Simulation summary

With DFT (PBEsol), we obtain for Lu₂VAsO₈ (I4̄m2) a m_e* of 2.13 m₀.

Calculations on PtPd (I4₁/amd) with HSE06 hybrid DFT yield a theoretical energy gap of 0.0 eV.

Calculations on Ca₃Sc₄O₉ (R3) (fixed Sr₃Sc₄O₉ cell) with DFT (PBEsol) yield a static ε_r of 25.

With PET-OMAD-S (machine-learned potential), we obtain for KCaSb (P6₃/mmc) a modulus of rigidity (Hill average) of 20.73 GPa, an E_VRH of 50.26 GPa, an elastic stiffness coefficient c11 of 60.83 GPa, an elastic stiffness coefficient c12 of 19.45 GPa, an elastic stiffness coefficient c13 of 16.46 GPa and an elastic stiffness coefficient c33 of 41.06 GPa.